Computed values

- amorphous InGaZnO<sub>4</sub> (a-InGaZnO<sub>4</sub>), O atom (bonded to 2 In and 2 Zn; 3.12 Å from the defect) at interstitial H (charge -1; as H on metal; nearest metals In at 1.8 Å, Zn at 2.0 Å, Ga at 2.9 Å, Ga at 3.0 Å and Ga at 3.2 Å): r2SCAN (remark: not checked against measurements; a learned potential made the glass; usually not the lowest form at this charge; includes a lasting rearrangement of the glass; without the cell's charged background, about 0.2 eV higher per unit of positive charge; with the core hole its sign may differ) initial-state O 1s core-level shift (CLS) from the mean O binding energy in the defect-free film -0.53 eV, change in the atom's initial-state O 1s binding energy on introducing the defect -0.01 eV
- (110)-oriented silicon with hydrogen surface termination outside the reaction site, band of the bend of SiH bonded to Ge and two Si (2 modes per cell) at the reacting site before the step Cl* + H* → HCl(g) (at two bonded surface atoms (Ge-Cl and Ge-H)), in-plane cell area of 1.3 nm²: r2SCAN+rVV10 lowest harmonic frequency in the band 623 1/cm, harmonic vibrational frequency of the band's highest mode 631 1/cm
- clean (110) surface of molybdenum, MoOCl4 adsorbed on a full inhibitor layer of butanethiol (bound by BuSH → C4H9S* + ½ H2; 5.9 per nm²), 1.54 nm² supercell, gas pressure 10 Pa: transition-state theory on optB88-vdW//r2SCAN+rVV10 (remark: not checked against measurements; each molecule is taken to wait as the bound ion; it binds more strongly between the inhibitors; the adsorbed precursor is ionized, so this holds only at about one per cell; with estimated vibrations) log10 θ<sub>mol</sub>,eq (fractional, non-reactive) at 400 °C -0.2
- monolayer H-MoTe2 on a polar monolayer of α-In2Se3-type Ga2S3, 1×1 on 1×1 cells, the polar layer strained to fit, the polar layer's dipole towards H-MoTe2, which lies on its fourfold side: rev-vdW-DF2 with spin-orbit coupling (remark: not checked against measurements) computed E<sub>gap</sub> 1.02 eV
- B impurity at the Sigma 11 (113) symmetric tilt boundary about [1-10] in fcc Rh, 0.84 nm² per solute atom: PBEsol (remark: the same calculation in r2SCAN missed its lab check) segregation energy at the most stable site, relative to an interstitial site in bulk Rh (negative = favorable segregation) -0.98 eV
- gaseous TiF3(NH2), name: amidotrifluorotitanium: ωB97M-V//ωB97X-D3(BJ) Ti 3d character of the excess-electron orbital in the relaxed anion 77 %, F 2p character of the excess-electron orbital in the relaxed anion 10 %, share of the attached electron's orbital in the relaxed anion not accounted for by the isolated atoms' occupied shells 10 %, √⟨r²⟩ of the excess-electron orbital at the anion's equilibrium structure 1.1 angstrom
- HfF<sub>4</sub> (100) surface, reaction Hf(THF)* + 4 F* → Hf vacancy + HfF4(THF)(g) at a top Hf atom (originally bonded to 6 F), surface area of 1.52 nm² per cell: r2SCAN+rVV10 (remark: not checked against measurements) E<sub>des</sub> of the etch product 4.33 eV
- gas-phase DEA channel VO(NH<sub>2</sub>)<sub>3</sub> + e⁻ → VO(NH<sub>2</sub>)<sub>2</sub> + NH<sub>2</sub>⁻: r2SCAN-D4//ωB97X-D3(BJ) (remark: not checked against measurements) minimum energy thermochemically required for the reaction at 0 K 2.68 eV
- (CH<sub>3</sub>)<sub>3</sub>CN adlayer/β-Mo<sub>2</sub>N(001) (Mo/N-terminated), in-plane cell area 1.08 nm²: rev-vdW-DF2 φ (coverage 0.9 nm⁻²) 3.69 eV, average Bader charge per adsorbate at a coverage of 0.9 nm⁻² -0.93 e, φ (coverage 1.9 nm⁻²) 3.45 eV, average Bader charge per adsorbate at a coverage of 1.9 nm⁻² -0.93 e, φ (coverage 2.8 nm⁻²) 3.23 eV, average Bader charge per adsorbate at a coverage of 2.8 nm⁻² -0.92 e
- a free-standing (011) film of 8 cation layers cut from monoclinic (P21/c) Hf0.5Zr0.5O2, Hf and Zr in alternate planes, with 5 H2O taken up on each face per 38 Å² cell: r2SCAN+rVV10 (remark: not checked against measurements) cation layer 1–2 spacing change vs. bulk (layer 1 at surface, avg. of both sides) 2.8 %, cation layer 2–3 spacing change vs. bulk (layer 1 at surface, avg. of both sides) -0.8 %, cation layer 3–4 spacing change vs. bulk (layer 1 at surface, avg. of both sides) 2.0 %, cation layer 4–5 spacing change vs. bulk (layer 1 at surface, avg. of both sides) -0.4 %
- P42/nmc Hf<sub>0.5</sub>Zr<sub>0.5</sub>O<sub>2</sub> containing 3.12 cation% Y, 3.12 cation% Gd and compensating vacancies on 1.56% of O sites, 0 GPa, Hf<sub>15</sub>Zr<sub>15</sub>YGdO<sub>63</sub> quasirandom supercell, single configuration: PBEsol (remark: not checked against measurements) shortest cell edge in the pseudocubic setting 5.075 angstrom, middle pseudocubic lattice parameter 5.085 angstrom, longest edge of the pseudocubic cell 5.154 angstrom
- amorphous SiO<sub>2</sub> with an amorphous Y<sub>2</sub>O<sub>3</sub> overlayer, O atom (bonded to 2 Si at 1.61 to 1.63 Å with an angle of 121°; 5.8 Å into the amorphous SiO2 from the interface) in a stack: HSE06 ΔSCF (remark: atoms' shifts narrowly missed their lab check; one small model of the interface; includes this model's interface dipole) oxygen 1s binding energy minus its average over the interior of the amorphous Y<sub>2</sub>O<sub>3</sub> layer 3.31 eV
- Ti(NMe2)4 adsorbed on bare Ru(0001), non-dissociative adsorption, θ = 0.99 nm⁻²: r2SCAN+rVV10 closest bonding distance of adsorbate Ti to surface Ru 2.77 angstrom, closest bonding distance of adsorbate N to surface Ru 2.17 angstrom, largest adsorption-induced change in Ti-N bond length 0.153 angstrom, largest adsorption-induced change in C-H bond length 0.022 angstrom, largest adsorption-induced change in C-N bond length 0.019 angstrom
- bond-cleaving attack of HF, accompanied by AcOH, on the Si–N bond of the Si3N4 cluster model Si(OH)<sub>3</sub>-N(SiH<sub>3</sub>)<sub>2</sub> in water, 3 more waters included explicitly, 1 mol dm⁻³ etchant with its components already associated, proceeds associatively: ωB97M-V/SMD//B3LYP-D4 (remark: this method missed its lab check) electronic energy of the reactant complex relative to the isolated reactants -53.0 kJ mol⁻¹, ΔE‡_el (separated reactants → TS1, Si-F bond formation) -19.5 kJ mol⁻¹, electronic energy of adduct IM1 with respect to the separated reactants -46.0 kJ mol⁻¹, TS2 electronic energy (2 × H transfer, vs. free reactants) -12.1 kJ mol⁻¹, INT2 (adduct) electronic energy relative to infinitely separated reactants -63.8 kJ mol⁻¹, ΔE<sub>el</sub> of the Si–N bond-breaking transition state TS3 vs. separated reactants -52.6 kJ mol⁻¹
- (101)-oriented alpha-cristobalite SiO<sub>2</sub> with 4.9 Q3 Si-OH surface sites per nm², band of the bend of OH bonded to Si (one mode per cell) at the reacting site after the step O-H* + Hf(NEtMe)4 → O-Hf(NEtMe)3* + HNEtMe, in-plane cell area of 1.6 nm²: rev-vdW-DF2 (remark: not checked against measurements; the product may have lower forms) absolute IR intensity A per cell (E-field perpendicular to the surface) 17 km/mol
- gaseous (allyl)(cyclopentadienyl)palladium (PdCp(allyl)), C atom (bonded to H, 2 C and Pd; C-C 1.42 Å, C-Pd 2.06 Å), one molecule in free space: RPBE ΔSCF on r2SCAN+rVV10 geometries (remark: its lab check passed, but lacked some of these elements) carbon 1s ionisation energy referred to the vacuum level and calibrated against one measured line 290.62 eV, carbon 1s core-electron binding energy shift (ΔCEBE) from C bonded to 4 H in gaseous CH<sub>4</sub> -0.22 eV